Calculated properties

trigonal In2AlAsSb2 [P3m1], Si-on-In substitution (Si(In)) (next to 4 Sb), 5.56% Si-doped by PBEsol -> lattice constant a 4.404 Å, lattice constant c 10.83 Å, mean distance from the doped site to its 4 nearest neighbours 2.612 Å, change in volume per atom -0.641 %